DFT results

amorphous In-Zn oxide (In:Zn = 5:1), O atom (bonded to 2 In and 2 Zn at 1.97 to 2.27 Å), defect-free, quenched sample 3 | HSE06 on r2SCAN geometries (remark: such values missed their lab check; a learned potential made the glass) | ¹⁷O quadrupole coupling C_Q (eQV_zz/h) -2.70 MHz
amorphous In-Ga oxide (In:Ga = 1:2), O atom (bonded to 1 In and 2 Ga at 1.86 to 2.18 Å), defect-free, quenched sample 7 | HSE06 on r2SCAN geometries (remark: such values missed their lab check; a learned potential made the glass) | ¹⁷O quadrupole coupling C_Q (eQV_zz/h) 5.39 MHz
amorphous Ga-Zn oxide (Ga:Zn = 1:5), O atom (bonded to 1 Ga and 3 Zn at 1.87 to 2.15 Å), defect-free, quenched sample 6 | r²SCAN (remark: such values missed their lab check; a learned potential made the glass) | ¹⁷O quadrupole coupling C_Q (eQV_zz/h) 1.92 MHz | asymmetry parameter of the nuclear quadrupole interaction 0.54
amorphous 2:3:1 indium-gallium-zinc oxide, O atom (bonded to 3 In and 1 Ga; 2.74 Å from the defect) at an O vacancy (charge 0; the missing O was bonded to 2 In and 2 Ga; nearest metals Ga at 1.7 Å, In at 1.9 Å, Ga at 2.6 Å, In at 2.7 Å and Ga at 3.6 Å) | LAK on r2SCAN geometries (remark: such values missed their lab check; a learned potential made the glass) | ¹⁷O quadrupole coupling C_Q (eQV_zz/h) -1.20 MHz
a-InGaZnO<sub>4</sub> (cooling rate 3 K/ps), O atom (bonded to 1 In, 2 Ga and 1 Zn; 3.32 Å from the defect) at interstitial H (charge +1; as a hydroxyl; nearest metals Ga at 2.5 Å, In at 2.7 Å, Ga at 2.9 Å, In at 3.1 Å and Zn at 3.1 Å) | r²SCAN (remark: such values missed their lab check; a learned potential made the glass) | ¹⁷O quadrupole coupling C_Q (eQV_zz/h) -1.94 MHz | asymmetry parameter of the nuclear quadrupole interaction 0.47
amorphous In-Ga oxide (In:Ga = 2:1), O atom (bonded to 3 In and 1 Ga; 3.10 Å from the defect) at interstitial H (charge -1; as a hydroxyl; nearest metals Ga at 2.4 Å, In at 2.5 Å, In at 2.7 Å, In at 2.9 Å and In at 3.0 Å) | LAK on r2SCAN geometries (remark: such values missed their lab check; a learned potential made the glass; the structure isn't a minimum in HSE06; it may ionize in a larger cell; metals trap two of the electrons, and in HSE06 such forms are almost never as stable as charge +1) | ¹⁷O quadrupole coupling C_Q (eQV_zz/h) -1.91 MHz
amorphous 5:1:6 indium-gallium-zinc oxide, O atom (bonded to 2 In and 2 Zn; 3.45 Å from the defect) at interstitial H (charge +1; as a hydroxyl; nearest metals Zn at 2.4 Å, Zn at 2.4 Å, In at 2.6 Å, Ga at 2.7 Å and In at 2.9 Å) | LAK on r2SCAN geometries (remark: such values missed their lab check; a learned potential made the glass) | ¹⁷O quadrupole coupling C_Q (eQV_zz/h) 2.71 MHz
amorphous In-Ga-Zn oxide (In:Ga:Zn = 1:1:4), O atom (neighbours Zn at 1.97 Å (which has 3 O), Zn at 1.99 Å (4 O), In at 2.12 Å (6 O), Zn at 2.15 Å (4 O); H at 2.24 Å; 2.04 Å from the defect) at an O vacancy with one H 4.2 Å away (charge -1; as H on metal; the missing O was bonded to 4 Zn; the metals nearest to the vacant site are Zn at 1.5 Å, Zn at 1.7 Å, In at 2.1 Å, Zn at 2.7 Å and Zn at 3.3 Å) | LAK on r2SCAN geometries (remark: such values missed their lab check; a learned potential made the glass; it may ionize in a larger cell; metals trap two of the electrons, and in HSE06 such forms are almost never as stable as charge +1) | ¹⁷O quadrupole coupling C_Q (eQV_zz/h) 2.03 MHz | asymmetry parameter of the nuclear quadrupole interaction 0.46